Compound, Symmetry, Functional, Result
TlICl4, Fddd, r²SCAN+rVV10, Cl-site Vzz 22.4 ×10²¹ V/m²; asymmetry parameter of the electric field gradient at Cl 0.17; abs(CQ) for Cl 44.2 MHz; highest Cl NQR frequency 22.2 MHz
Sc4TiGa5, P4/mmm, r²SCAN, enthalpy of formation -0.6 eV/atom
WPt2Zn, P4/mmm, r²SCAN, enthalpy of formation -0.4 eV/atom
monoclinic Co2Ni6Ir, "C2/m, no. 12", r²SCAN, ⟨V_Bader⟩(Co) 10.1 Å³; ⟨V_Bader⟩(Ni) 10.6 Å³; ⟨V_Bader⟩(Ir) 16.1 Å³
tetragonal YPdGa2Al, "I-4m2, no. 119", r²SCAN, real relative permittivity (n² − k²) at 633 nm -0.46; imaginary part of the dielectric function at 633 nm 14
triclinic C8H6O4, "P-1, no. 2", r²SCAN+rVV10, valence-band separation Ev1 − Ev2 0.08 eV
orthorhombic Ca3Zn4Ga4, "Immm, no. 71", r²SCAN, shear modulus μ 29.6 GPa; E 74.9 GPa; lateral contraction ratio ν 0.27; mass density 4.88 g/cc; bulk modulus (K) 47.7 GPa; universal anisotropy index A^U 2.4
orthorhombic vanadium dioxide, "Pbca, no. 61", r²SCAN+U, V 3d PDOS per atom integrated over occupied states 2.9; barycentre of the filled part of the V 3d band referenced to the valence band edge Ev -3.85 eV; O 2p PDOS per atom integrated over occupied states 4.9; barycentre of the filled part of the O 2p band referenced to the valence band edge Ev -4.28 eV
rhombohedral Rb2SrCdI6, "R-3, no. 148", r²SCAN+rVV10, enthalpy of formation -1.4 eV/atom
orthorhombic MnGaO3, "Cmcm, no. 63", r²SCAN+U, net magnetization 0.0 Bohr magnetons per atom
monoclinic SrAg3As2, "C2/m, no. 12", r²SCAN, reflectivity at 450 nm 44 %; reflectivity at 550 nm 41 %; reflectivity at 633 nm 40 %; reflectivity at 650 nm 40 %
monoclinic Yb2NiRuO6, "C2/m, no. 12", r²SCAN+U, enthalpy of formation -2.4 eV/atom